r2SCAN meta-GGA run on nickel disilicide in #225, (001) plane strained biaxially by -0.75% finished: density = 4.905 g/cm³, mean distance to the nearest neighbour = 2.329 Å, shortest distance from Ni to its first shell of neighbours = 2.329 Å, longest distance from Ni to its first shell of neighbours = 2.329 Å, strain normal to the (001) plane = 1.205 %; vs measured: unstrained NiSi2 (cubic, Fm-3m): density = 4.83 g/cm³ (298 K)
r2SCAN meta-GGA run on FeIn12 in Im-3 finished: density = 7.469 g/cm³, mean distance to the nearest neighbour = 3.074 Å, lattice constant a = 8.606 Å, mean distance from the In site to its 11 nearest neighbours = 3.212 Å
HSE06+D3 run on PS₂ in #5 finished: density = 2.171 g/cm³, mean distance to the nearest neighbour = 2.090 Å, lattice constant a = 13.52 Å, lattice constant b = 4.378 Å, lattice constant c = 11.74 Å, β of the conventional cell = 123.2 °
r2SCAN meta-GGA run on TaZrW2C3 in R3m finished: density = 13.04 g/cm³, mean distance to the nearest neighbour = 2.179 Å, lattice constant a = 3.114 Å, lattice constant c = 30.75 Å, mean distance from the Zr site to its 3 nearest neighbours = 2.259 Å
GGA-PBEsol run on CoHf₅Mn₄ in #123 finished: density = 12.82 g/cm³, mean distance to the nearest neighbour = 2.691 Å, lattice constant a = 3.121 Å, lattice constant c = 15.57 Å, mean distance from the Mn site to its first shell of neighbours = 2.814 Å
r2SCAN meta-GGA run on BeCP₂ in #122 finished: density = 1.787 g/cm³, mean distance to the nearest neighbour = 1.761 Å, lattice constant a = 9.886 Å, lattice constant c = 6.310 Å, mean distance from the P site to its first shell of neighbours = 1.624 Å
GGA-PBEsol run on Au₃In₆Pd in #156 finished: density = 10.37 g/cm³, mean distance to the nearest neighbour = 2.760 Å, lattice constant a = 4.360 Å, lattice constant c = 13.48 Å, mean distance from the In site to its first shell of neighbours = 2.979 Å
GGA-PBEsol run on La₂O₆PtZn in #12 finished: density = 8.504 g/cm³, mean distance to the nearest neighbour = 2.088 Å, lattice constant a = 9.737 Å, lattice constant b = 5.507 Å, lattice constant c = 5.674 Å, β of the conventional cell = 125.5 °
r2SCAN meta-GGA run on Na₃NiO₂ in #136 finished: density = 2.931 g/cm³, mean distance to the nearest neighbour = 2.051 Å, lattice constant a = 5.492 Å, lattice constant c = 5.998 Å, mean distance from the Na site to its first shell of neighbours = 2.395 Å
HSE06 hybrid DFT run on Pb2CdS2Se in C2 finished: density = 7.307 g/cm³, mean distance to the nearest neighbour = 2.825 Å, lattice constant a = 7.236 Å, lattice constant b = 12.44 Å, lattice constant c = 7.235 Å, β of the conventional cell = 110.7 °
r2SCAN meta-GGA run on Ag₃Ir₂ in #166 finished: density = 14.89 g/cm³, mean distance to the nearest neighbour = 2.760 Å, lattice constant a = 2.760 Å, lattice constant c = 35.90 Å, mean distance from the Ir site to its 12 nearest neighbours = 2.814 Å
r2SCAN meta-GGA run on CoNiSe₃ in #36 finished: density = 7.016 g/cm³, mean distance to the nearest neighbour = 2.388 Å, lattice constant a = 3.587 Å, lattice constant b = 18.20 Å, lattice constant c = 5.141 Å, mean distance from the Ni site to its 6 nearest neighbours = 2.410 Å